Computed values

compound, symmetry, case, functional, computed max. energy gap near E_F [eV], computed HOMO-LUMO energy gap ΔE_HL [eV]
WMoSe2Te2, "P3m1, No. 156", "neutral W-on-Te antisite (WTe) (next to 3 Mo), supercell of 24 atoms", r2SCAN+rVV10, 0.505, 0.000